## Mo$_4$C$_3$ [Cmmm]
vdW-DF-cx results
remark: doubtful: it includes the strain energy of another functional's geometry
energy of formation: -0.1 eV/atom

## NbTiGe [I4/mmm], on the lattice of HfTiGe
HSE12s results
calculated band gap: 0.0 eV